Compound	Symmetry	System	Method	Result
Au2PdCuIn2	C2	-	MACE-MPA-0 (machine-learned potential)	lowest optical phonon at the zone centre (negative if imaginary) 32.21 cm⁻¹
WPt2Ni intermetallic	I-4m2	-	PBEsol	lowest optical phonon at the zone centre (negative if imaginary) 128.2 cm⁻¹; resistivity from phonons at 300 K (in the basal plane) 13.72 μΩ cm; resistivity from phonons at 300 K (along c) 33.92 μΩ cm; electron-phonon coupling constant λ 0.318; electrons' mean free path at 300 K 6.447 nm
RhNiZn2	P4/mmm	-	vdW-DF3-opt2	lowest optical phonon at the zone centre (negative if imaginary) 78.14 cm⁻¹
Hf3Zn2Sn intermetallic	P4/mmm	-	PBEsol	lowest optical phonon at the zone centre (negative if imaginary) 43.92 cm⁻¹; resistivity from phonons at 300 K (in the basal plane) 31.60 μΩ cm; resistivity from phonons at 300 K (along c) 93.90 μΩ cm; electron-phonon coupling constant λ 0.514; electrons' mean free path at 300 K 3.518 nm
barium silver bromide BaAgBr6	R-3m	-	HSE06	lowest optical phonon at the zone centre (negative if imaginary) -74.78 cm⁻¹
strontium lead sulfide Sr4PbS5	I4/mmm	-	PET-OMAD-S (machine-learned potential)	lowest optical phonon at the zone centre (negative if imaginary) 36.76 cm⁻¹
KHS (potassium sulfhydrate)	P2_1/m	ε_biax = -2.4% in the (001) plane	r²SCAN	lowest optical phonon at the zone centre (negative if imaginary) 55.55 cm⁻¹; mean electronic relative permittivity 2.761; long-wavelength refractive index (mean over directions) 1.662
TaMo6 intermetallic	R-3m	ε_biax = -2% in the (0001) plane	PBEsol	lowest optical phonon at the zone centre (negative if imaginary) 156.5 cm⁻¹
GeSi7	Cm	ε_biax = -2.4% in the (001) plane	LDA	lowest optical phonon at the zone centre (negative if imaginary) 84.93 cm⁻¹
cesium silver yttrium chloride CsAg2YCl6	R-3	-	LDA	lowest optical phonon at the zone centre (negative if imaginary) 24.72 cm⁻¹
NaBrF2	P6_3/mmc	under an applied pressure of 4 GPa	PET-OMAD-S (machine-learned potential)	lowest optical phonon at the zone centre (negative if imaginary) -56.94 cm⁻¹
gallium aluminum nitride GaAlN2	R-3m	under an applied pressure of 9 GPa	PET-OMAD-S (machine-learned potential)	lowest optical phonon at the zone centre (negative if imaginary) 146.4 cm⁻¹; mean lattice thermal conductivity at 300 K 18.11 W/(m K); lattice thermal conductivity across the c axis at 300 K 19.89 W/(m K); lattice thermal conductivity along the c axis at 300 K 14.55 W/(m K); mean lattice thermal conductivity at 300 K with a single isotope of each element 18.24 W/(m K)
α-mercury(II) sulfide	-	ε_biax = +0.8% in the (11-20) plane	PBEsol+D3	lowest optical phonon at the zone centre (negative if imaginary) 42.79 cm⁻¹
Mg2LaCdP3	P63/mmc	on the lattice of Mg2LaZnP3	PBEsol	lowest optical phonon at the zone centre (negative if imaginary) -50.20 cm⁻¹
WRu3 intermetallic	Pmm2	-	PBEsol	lowest optical phonon at the zone centre (negative if imaginary) 118.5 cm⁻¹; electron-phonon coupling constant λ 0.629; electrons' mean free path at 300 K 5.137 nm
epsilon-InAu3	-	+1.5% (001) biaxial strain, out-of-plane dimension fixed	MACE-MPA-0 (machine-learned potential)	lowest optical phonon at the zone centre (negative if imaginary) 27.00 cm⁻¹
GeSi3	P2/m	-	Tersoff (force field)	lowest optical phonon at the zone centre (negative if imaginary) 133.3 cm⁻¹
Rh5Pt	P4/mmm	-	r²SCAN	lowest optical phonon at the zone centre (negative if imaginary) 84.27 cm⁻¹
V2K2Br5Cl	Amm2	at the lattice parameters of Rb2V2Br5Cl	PBEsol	lowest optical phonon at the zone centre (negative if imaginary) -31.38 cm⁻¹
SiTeS4	P2/m	-	PET-MAD-S 1.6+D3(BJ) (machine-learned potential)	lowest optical phonon at the zone centre (negative if imaginary) 115.9 cm⁻¹
ScAgGaSn intermetallic	Pmmm	-	PET-OMat-S (machine-learned potential)	lowest optical phonon at the zone centre (negative if imaginary) 62.77 cm⁻¹
ZrTe2	R-3m	at 4.5 GPa	r²SCAN+D3(BJ)	lowest optical phonon at the zone centre (negative if imaginary) 106.6 cm⁻¹
PtSn2SSe5	P3m1	under an applied pressure of 2 GPa	r²SCAN+rVV10	lowest optical phonon at the zone centre (negative if imaginary) 27.73 cm⁻¹
K4GaBr5	I4	+2% biaxial strain in the (001) plane	PBEsol	lowest optical phonon at the zone centre (negative if imaginary) 37.18 cm⁻¹; mean electronic relative permittivity 3.066; long-wavelength refractive index (mean over directions) 1.751; birefringence (extraordinary less ordinary index) 0.036